DFT results

Crystal & Case & Functional & Remark & ⁶⁷Zn quadrupole coupling C_Q (eQV_zz/h) [MHz] & Electric field gradient asymmetry parameter \\
\hline
low-density a-InGaZnO4 (ρ = 5.53 g/cm³) & Zn atom (bonded to 5 O; 2.22 Å from the defect) at an O vacancy holding one H (charge +1; as H on metal; the missing O was bonded to 3 Ga and 1 Zn; nearest metals Ga at 2.1 Å, Zn at 2.2 Å, Ga at 2.4 Å, Ga at 2.5 Å and Ga at 3.1 Å) & r2SCAN & such values missed their lab check; a learned potential made the glass; the structure isn't a minimum in HSE06 & 24.3 & 0.81 \\